r2SCAN meta-GGA predicts that NiCo2VSi5 [P3m1] has a heat of formation of -0.41 eV per atom. rVV10 predicts that a sheet of CrTe2I [C2/m] (2 layers) has an E_vac − E_CBM of 4.59 eV. HISS predicts that GaCuZr(11-20) surface [P-6m2] (10.4 Å film) has a workfunction of 4.31 eV. HSE06 hybrid DFT gives a neutral P-on-Al antisite defect (next to 1 As and 3 P) in Al3Ga3P5As [P2] (24-atom cell) a computed HOMO-LUMO energy gap ΔEHL of 0.000 eV. SevenNet-l3i5 (machine-learned potential) predicts that a neutral missing Ca atom in ordered Ba0.75Ca0.25Se [P4/mmm] (32-atom cell, from the pure elements) has a defect formation enthalpy ΔHf of 4.26 eV. PET-OMat-S (machine-learned potential) gives a neutral missing Ti atom in GaTi3 [Pm-3n] (32-atom cell, Ti-rich) a defect formation enthalpy ΔHf of 1.94 eV. N12 predicts that MoTa3(100) surface [C2/m] (13.8 Å film) has a workfunction of 4.44 eV. PET-OMAD-S (machine-learned potential) gives YRh3P [I4mm] a C44 of 56.67 GPa, a VRH Poisson's ratio of 0.347, an aggregate compressional wave velocity VP of 5.351 km s⁻¹, an aggregate shear-wave velocity VS of 2.591 km s⁻¹ and a θD from the mean sound velocity of 344.4 K.